Simulation summary

monoclinic P21/c Hf0.25Zr0.75O2 with 6.25% cation-site Ca doping and 3.12% of O sites vacant for charge compensation, 0 GPa, Zr23Hf7Ca2O62 quasirandom supercell, single configuration by r2SCAN+rVV10 -> mean static permittivity (at fixed strain) 18.7, lowest principal static permittivity (at fixed strain) 15.6, middle principal static permittivity (at fixed strain) 19.7, highest principal static permittivity (at fixed strain) 20.8
anatase-type TiO2 with Ti-site co-doping by 1 Er and 1 Ta per 16 formula units, lowest-energy configuration in the search, zero-stress geometry, symmetry P1, a ≤ b along the parent anatase axes, single-domain crystal at constant strain, 0 K by r2SCAN+rVV10 with PBEsol's Born charges and ε∞ (remark: this method missed its lab check; the cell is polar, so this may be a frozen ferroelectric's response) -> mean static permittivity 48.3, static permittivity along a 55.0, static permittivity along b 62.9, static permittivity along c 27.1
ZrO2:Al (monoclinic P21/c, 12.5 cat.% Al, compensating V_O at 3.12% of O sites, dopants sequentially filling adjacent cation planes ⊥ polar-phase c axis), fully relaxed Zr28Al4O62 supercell by DFT-LDA -> mean static permittivity (at fixed strain) 18.6, lowest principal static permittivity (at fixed strain) 16.0, middle principal static permittivity (at fixed strain) 18.4, highest principal static permittivity (at fixed strain) 21.4
perovskite BaTiO3 with 4 Ba replaced by La and 4 Ti by Ga in a supercell of 8 formula units, single SQS, unstressed, space group Cc (No. 9), a ≤ b ≤ c (pseudocubic), single-domain, T = 0 K, strain held fixed by DFT (PBEsol) (remark: the same calculation in r2SCAN+rVV10 missed its lab check; the cell is polar, so this may be a frozen ferroelectric's response) -> mean static permittivity 76.5, static permittivity along a 84.0, static permittivity along b 84.0, static permittivity along c 61.5
Ca/Mo co-doped tetragonal ZrO2 (P42/nmc) with 6.25% Ca and 6.25% Mo on the cation sites, 0 GPa, Zr28Ca2Mo2O64 quasirandom supercell, single configuration by HSE06 hybrid DFT (remark: the same calculation in r2SCAN+rVV10 missed its lab check; the tetragonal cell is distorted, and is tetragonal only on average) -> mean static permittivity (at fixed strain) 36.4, lowest principal static permittivity (at fixed strain) 24.5, middle principal static permittivity (at fixed strain) 38.7, highest principal static permittivity (at fixed strain) 45.9
Ta/N co-substituted tetragonal Hf0.5Zr0.5O2 of space group P42/nmc, with Ta on 12.5% of cation sites and N on 6.25% of anion sites, 0 GPa, Hf14Zr14Ta4O60N4 quasirandom supercell, single configuration by HSE06 hybrid DFT (remark: the same calculation in r2SCAN+rVV10 missed its lab check; the tetragonal cell is distorted, and is tetragonal only on average) -> mean static permittivity (at fixed strain) 50.8, lowest principal static permittivity (at fixed strain) 19.4, middle principal static permittivity (at fixed strain) 57.3, highest principal static permittivity (at fixed strain) 75.8
perovskite SrTiO3 with 6 Sr replaced by Ba and 6 Ti by Hf in a supercell of 8 formula units, 1 SQS, σ = 0, Cm, apc ≤ bpc ≤ cpc, monodomain, 0 K, clamped lattice by DFT (PBEsol) (remark: the same calculation in r2SCAN+rVV10 missed its lab check; the cell is polar, so this may be a frozen ferroelectric's response; omits the quantum motion that keeps real SrTiO3 non-polar) -> mean static permittivity 57.2, static permittivity along a 66.0, static permittivity along b 66.0, static permittivity along c 39.6
Ho-doped, O-deficient tetragonal HfO2 (P42/nmc) with Ho on 18.8% of cation sites and compensating vacancies on 4.69% of O sites, 0 GPa, Hf26Ho6O61 quasirandom supercell, single configuration by DFT-LDA (remark: the same calculation in r2SCAN+rVV10 missed its lab check; the tetragonal cell is distorted, and is tetragonal only on average; linear only in small fields; nearer to cubic than to tetragonal) -> mean static permittivity (at fixed strain) 29.8, lowest principal static permittivity (at fixed strain) 24.7, middle principal static permittivity (at fixed strain) 30.4, highest principal static permittivity (at fixed strain) 34.3
polar Pca2₁ phase of HfO2 with 6.25 cat.% Ho and compensating vacancies on 1.56% of O sites, 0 GPa, Hf30Ho2O63 quasirandom supercell, single configuration by HSE06 hybrid DFT -> mean static permittivity (at fixed strain) 20.9, static permittivity along the long axis a (at fixed strain) 18.4, static permittivity along b (at fixed strain) 22.2, static permittivity along the polar axis c (at fixed strain) 22.2
polar orthorhombic (Pca21) ZrO2 with Ga on 3.12% of the cation sites and V on 3.12% of the cation sites, 0 GPa, Zr30GaVO64 quasirandom supercell, single configuration by DFT-LDA -> mean static permittivity (at fixed strain) 28.0, static permittivity along the long axis a (at fixed strain) 24.5, static permittivity along b (at fixed strain) 29.0, static permittivity along the polar axis c (at fixed strain) 30.3
SrHfO3 (perovskite, 8 f.u.) with 1 In-for-Hf and 1 Ta-for-Hf substitutions, lowest-energy configuration located, stress-free, space-group symmetry P-1, apc ≤ bpc ≤ cpc, clamped single domain at 0 K by DFT-LDA (remark: the same calculation in r2SCAN+rVV10 missed its lab check) -> mean static permittivity 28.9, static permittivity along a 31.2, static permittivity along b 29.1, static permittivity along c 26.3
polar orthorhombic (Pca21) ZrO2 with Mg on 6.25% of the cation sites and Ta on 12.5% of the cation sites, 0 GPa, Zr26Ta4Mg2O64 quasirandom supercell, single configuration by HSE06 hybrid DFT -> mean static permittivity (at fixed strain) 25.9, static permittivity along the long axis a (at fixed strain) 21.3, static permittivity along b (at fixed strain) 28.2, static permittivity along the polar axis c (at fixed strain) 28.1
tetragonal (P42/nmc) HfO2 with Sc on 3.12% of the cation sites and V on 3.12% of the cation sites, stress-free, one quasi-random Hf30ScVO64 cell by HSE06 hybrid DFT (remark: the same calculation in r2SCAN+rVV10 missed its lab check; the tetragonal cell is distorted, and is tetragonal only on average; the cell is held, and may deform if free; linear only in small fields; functionals disagree widely) -> mean static permittivity (at fixed strain) 28.2, lowest principal static permittivity (at fixed strain) 18.5, middle principal static permittivity (at fixed strain) 31.2, highest principal static permittivity (at fixed strain) 34.7
Y- and F-doped o-Hf0.5Zr0.5O2 (Pca2₁), Y on 12.5% of cation sites and F on 6.25% of anion sites, 0 GPa, Hf14Zr14Y4O60F4 quasirandom supercell, single configuration by HSE06 hybrid DFT -> mean static permittivity (at fixed strain) 21.8, static permittivity along the long axis a (at fixed strain) 18.9, static permittivity along b (at fixed strain) 22.6, static permittivity along the polar axis c (at fixed strain) 23.9
monoclinic P21/c Hf0.75Zr0.25O2 with 3.12% cation-site Mg doping and 1.56% of O sites vacant for charge compensation, 0 GPa, Hf23Zr8MgO63 quasirandom supercell, single configuration by DFT (PBEsol) -> mean static permittivity (at fixed strain) 18.4, lowest principal static permittivity (at fixed strain) 15.4, middle principal static permittivity (at fixed strain) 19.1, highest principal static permittivity (at fixed strain) 20.6
monoclinic ZrO2 of space group P21/c doped with Y (12.5% of cation sites) and Si (6.25% of cation sites), compensated by vacancies on 3.12% of O sites, 0 GPa, Zr26Y4Si2O62 quasirandom supercell, single configuration by r2SCAN+rVV10 (remark: the monoclinic phase is strongly distorted) -> mean static permittivity (at fixed strain) 19.3, lowest principal static permittivity (at fixed strain) 16.6, middle principal static permittivity (at fixed strain) 19.0, highest principal static permittivity (at fixed strain) 22.2